DFT results

cubic Li₃PdH₄ (Pm3̄m) by DFT (r2SCAN) → formation energy -0.4 eV/atom
orthorhombic KC₈ (Pmmm) by DFT (r2SCAN) → density 1.99 g/cm³, cohesive energy 6.91 eV/atom, states at Fermi level 0.249 per eV per atom
orthorhombic La₃BS₆ (Cmc2₁) by hybrid DFT (HSE06) → calculated band gap 2.7 eV
tetragonal PbBiAsTe (P4/mmm) by r²SCAN+rVV10 → formation energy -0.1 eV/atom
Cs2Te (Pnma) by a calculation of effective masses (r²SCAN on HSE06+D3's structure, without spin-orbit coupling) → hole mass in the lightest direction 0.88 mₑ, hole mass in the heaviest direction 2.14 mₑ, holes' distance to the next band at their edge 0.18 eV, electrons' least distance to the next band, among the states near their edge 0.09 eV, holes' least distance to the next band, among the states near their edge 0.01 eV
Ba3Pb5S8 (R3m) by DFT (r2SCAN) → electronic permittivity by r2SCAN 7.74
rhombohedral Al₆B₁₉O₃₀N₅ (R3m) by DFT (r2SCAN) → strongest infrared line between 770 and 1250 cm⁻¹ 926 cm⁻¹, share of the strongest infrared line between 770 and 1250 cm⁻¹ in the strength of all 14 %, strength of the strongest infrared line between 770 and 1250 cm⁻¹ 8210 km/mol per formula unit, strength per volume of all the infrared lines between 770 and 1250 cm⁻¹ 105.98 km/mol per Å³
rhombohedral BaGeF₆ (R3̄m) by hybrid DFT (HSE06) → calculated least direct gap 8.51 eV
tetragonal Mg₂SnSiP₄ (I4̄) by DFT (r2SCAN) → density 2.90 g/cm³, energy above competing phases 4 meV/atom, cohesive energy 3.58 eV/atom
trigonal LaMgSiAs (P3̄m1) by DFT (PBEsol) → resistivity at 300 K 34 μΩ cm
hexagonal Zr₂Ni₁₂P₇ (P6̄) by DFT (r2SCAN) → magnetic moment 0.0 μB/atom
orthorhombic Sr(HF)₂(HF₂)F (Cmce) by DFT (r2SCAN) → formation energy -2.5 eV/atom
SrGe2OF4 (I4/mmm) by the Bethe-Salpeter equation (on r²SCAN's bands) → binding energy of the lowest singlet exciton by the Bethe-Salpeter equation 0.534 eV, height of the first bright exciton above the lowest singlet 0.000 meV, total oscillator strength of the first bright exciton 4.35 per nm³, best-polarised oscillator strength of the first bright exciton 6.5 per nm³, height of the lowest singlet exciton above the lowest triplet 644.9 meV
Li2AuAlP2 (Ibam) by r²SCAN+rVV10 (remark: without LO-TO splitting) → highest zone-center phonon 419 cm-1
monoclinic SbPSe₃ (Cc) by r²SCAN+rVV10 → volume 27 Å³/atom
monoclinic NaSbSe₂ (C2/c) by DFT (r2SCAN) → static dielectric constant 30
orthorhombic MgHg₂ZnS₄ (Pmn2₁) by DFT (r2SCAN) → magnetic moment 0.0 μB/atom
rhombohedral Mg₂GaTaO₆ (R3) by DFT (r2SCAN) → formation energy -2.8 eV/atom
monoclinic Y₄C₂I₅ (C2/m) by r²SCAN+rVV10 → density 5.39 g/cm³, energy above competing phases 22 meV/atom, cohesive energy 4.90 eV/atom, states at Fermi level 0.16 per eV per atom
monoclinic Na₂ZrCl₆ (P2₁/c) by r²SCAN+rVV10 → density 2.65 g/cm³, energy above competing phases -30 meV/atom, cohesive energy 3.98 eV/atom [observed: Na2ZrCl6 (P-3m1): density 2.43 g/cm³ (298 K)]
NaEuSnF6 (P3) by r²SCAN+rVV10 → volume 13 Å³/atom
tetragonal Ti₂TcRu (P4/mmm) by phonons alone in r²SCAN, at 300 K → mean free path of electrons at 300 K in r2SCAN 9.6 nm
Sn2SeS (Pmn21) by hybrid DFT (HSE06) → calculated band gap 1.0 eV
LiAlC (F-43m) by G₀W₀@r²SCAN → calculated excess of the least direct gap over the band gap by G0W0, before the exciton 2.72 eV